Calculated properties

According to r²SCAN, Cd1 P1 Pb1 Sb1 (No. 160) (remark: doubtful: it includes the strain energy of another functional's geometry) has a formation enthalpy of 0.12 eV/atom. According to GGA-PBEsol, δ-tungsten mononitride (-0.5% biaxial strain in the (11-20) plane) (remark: without LO-TO splitting) has a top zone-centre optical mode of 493 cm-1. At the r²SCAN level, Mg1 O2 Zn1 (No. 166) shows a static relative permittivity of 15.8. According to LDA, Ge2 In1 Sc1 Te5 (No. 156) has a density of states within about 0.2 eV of the Fermi energy of 0.438 states/eV per atom. According to GGA-PBE, Au2 Cd1 Li1 Pt4 (No. 47) (+2.4% biaxial strain in the (001) plane) (remark: doubtful) has a strain energy of 9.389 meV per atom. At the GGA-PBEsol level, B1 In1 Sb2 (No. 156) shows a lowest Γ-point phonon frequency excluding acoustic modes (imaginary reported as negative) of 25.67 cm-1. According to GGA-PBE, Ba2 Bi1 O6 Ta1 (No. 123) has a density of states within about 0.2 eV of the Fermi energy of 0.093 states/eV per atom. According to LDA, Al1 C1 Cr1 Ti1 (No. 186) has a density of states within about 0.4 eV of the Fermi energy of 0.543 states/eV per atom. At the GGA-PBE level, Co1 Ge12 Lu4 Ni2 (No. 25) shows an a-axis length of 4.015 Å, a unit cell dimension b of 4.026 Å and a unit-cell edge length c of 21.45 Å. At the GGA-PBE level, Ge1 Ni3 Si2 (No. 25) (+2% biaxial strain in the (001) plane) shows a maximum first-shell bond length around nickel of 2.758 Å and a strain perpendicular to the (001) plane of -0.994 %. According to PET-OMat-S+D3(BJ) (machine-learned potential), NaFeN (P63mc) (-0.5% biaxial strain in the (10-10) plane) (remark: without LO-TO splitting) has a top zone-centre optical mode of 638 cm-1. At the GGA-PBEsol level, Ag1 Au2 In1 Sn1 (No. 187) shows a volumetric mass density of 11.22 g/cm3, a mean NN distance of 2.787 Å, an a-axis length of 4.280 Å, a unit-cell edge length c of 13.72 Å and an average of the 7 shortest interatomic distances from the Ag site of 2.836 Å. At the GGA-PBE level, Ni2 Pd1 Pt1 Si4 (No. 6) (+1.5% uniaxial strain along [010]) shows a density of states within about 0.2 eV of the Fermi energy of 0.234 states/eV per atom. At the MACE-MPA-0 (machine-learned potential) level, Co3NiSi8 (Cmmm) (+2% uniaxial strain along [010]) shows an average volume per atom of 13.1 Å^3/atom. At the r²SCAN level, a sheet of SnPt2S2Te3Se shows a reciprocal of the direction-averaged inverse hole effective mass of 0.845 m_e. At the PBE+D3(BJ) level, Al1 Ga1 In2 Se6 (No. 187) shows an average volume per atom of 25.0 Å^3/atom. According to MACE-MPA-0 (machine-learned potential), Pd2NiSi6 (Immm) (remark: without LO-TO splitting) has a top zone-centre optical mode of 315 cm-1. According to GGA-PBEsol, Ge1 O7 Si1 Y2 (No. 8) has an average volume per atom of 13.5 Å^3/atom. According to GGA-PBE, CdIn2Se4 (Aem2) (remark: doubtful) has a reciprocal of the direction-averaged inverse hole effective mass of 0.625 m_e. At the GW (G₀W₀@PBE) level, cubic perovskite CsCaF3 (Pm-3m) shows a theoretical electronic band gap of 10.17 eV. According to r²SCAN, Bi1 La1 O7 V2 (No. 74) has a maximum site-projected spin moment of 1.040 μB. At the GGA-PBE level, rubidium hexafluoroarsenate (No. 148) (on the lattice of KAsF6) shows a bulk modulus B of 19 GPa. According to r2SCAN+rVV10, Cd3 Zr1 (No. 221) has a density of states within about 0.2 eV of the Fermi energy of 0.755 states/eV per atom, a mean Fermi velocity ⟨vF⟩ of 4.174 10⁵ m/s, a Hill-averaged shear modulus GH of 35.06 GPa, a VRH-averaged elastic modulus E of 93.18 GPa, an elastic stiffness constant C11 of 111.8 GPa and an elastic stiffness constant C12 of 80.38 GPa. According to CHGNet 0.3.0 (machine-learned potential), In1 Na1 O1 (No. 123) (+0.75% biaxial strain in the (001) plane) has a strain energy of 0.433 meV per atom and a mean biaxial stress (tension positive) of 0.461 GPa.